HfCuF6 (space group R-3) by PBEsol+DMFT -> maximum PM-phase persistent d-shell moment 0.960 Bohr magnetons, maximum short-time (τ = 0) d-shell moment 0.982 Bohr magnetons
CoAu7 (space group Fm-3m) by HSE03 (remark: not the ground state) -> net spin moment 0.27 μ_B/atom
Ni3Co (space group Pmmn) by EAM (force field) -> cell volume per atom 11.0 Å³/atom
MnTe3 (space group P21/m) by rev-vdW-DF2 -> ΔHf -0.03 eV per atom
SnCu2As2 (space group I-42d) by PET-OMAD-S (machine-learned potential) -> lowest zone-centre optic mode frequency (negative when imaginary) -86.43 cm^-1
AgH2OCl (space group Pmma) by r2SCAN (remark: doubtful) -> directionally averaged hole effective mass (harmonic mean) 1.093 mₑ
Sn2NiCo6Si2 (space group P3m1) by mBEEF (remark: doubtful: it includes the strain energy of another functional's geometry) -> ΔHf -0.18 eV per atom
Cu7Pb (space group I4/mmm) by PBEsol -> cell volume per atom 13.0 Å³/atom
ZnO (space group F-43m), shear strain of +3.38% between the [110] and [001] directions by DD-RSH-CAM (remark: doubtful: differences from other cells or methods may come from unequal k-meshes, smearings or other settings) -> computed VBM–CBM gap 3.15 eV; vs experiment: unstrained ZnO (zinc blende, F-43m): band gap 3.27 eV
AuK5O2Se (space group P4/mmm) by MACE-MPA-0 (machine-learned potential) -> lowest zone-centre optic mode frequency (negative when imaginary) 59.63 cm^-1
InYSr2Te4 (space group P2/m) by r2SCAN -> ΔHf -1.54 eV per atom
Ti2AlAuO6 (space group P4/mmm), 6 GPa by MACE-MPA-0 (machine-learned potential) -> cell volume per atom 10.7 Å³/atom
SnSi4O9 (space group C2), 4.5 GPa by HSE06 -> cell volume per atom 10.8 Å³/atom
ScGaGe (space group Cmcm) by PET-MAD-S 1.6 (machine-learned potential) -> cell volume per atom 18.2 Å³/atom
SnNb3O8 (space group P2) by r2SCAN -> crystal density 5.683 g/cm³, average distance from each atom to its closest neighbor 1.948 Å, lattice parameter a 4.939 Å, b-axis lattice constant 5.882 Å, c-axis lattice parameter 5.286 Å, β (conventional cell) 91.33 degrees
Ca8Te3SeH8 (space group C2/m) by PBEsol (remark: doubtful) -> directionally averaged hole effective mass (harmonic mean) 0.537 mₑ
Ga4Co8NbTa3 (space group Pm-3m), collinear AFM, moments changing sign from one (111) plane to the next by r2SCAN (remark: doubtful: it includes the strain energy of another functional's geometry) -> ΔE vs. the FM-initialized calculation 314.8 meV per Co atom
TeSe3O (space group P1), +4.5% strain along the [010] axis, no transverse cell relaxation by PBEsol -> average distance from each atom to its closest neighbor 2.239 Å, distance from oxygen to the closest atom in its first coordination shell 1.974 Å, distance from oxygen to the furthest atom in its first coordination sphere 2.168 Å
In2Sc3YN6 (space group Amm2), -3.6% (001) biaxial strain by r2SCAN -> distance from indium to the furthest atom in its first coordination sphere 2.634 Å, relative change in the (001) interplanar spacing 3.808 %
Zn3Pt12Cr (space group P4/mmm) by PBEsol -> ΔHf -0.31 eV per atom
NpCl3 (space group P63/m) by AM05+U+SOC -> computed VBM–CBM gap 3.00 eV
Fe3AlGe2 (space group P6/mmm), no spin by r2SCAN -> cell volume per atom 13.8 Å³/atom
Pd3SnSSe4 (space group P3m1) by r2SCAN -> DOS within ~0.2 eV of EF 0.387 states/eV per atom
MnNbSe5 (space group P21/m) by HSE06 (remark: not the ground state) -> net spin moment 0.56 μ_B/atom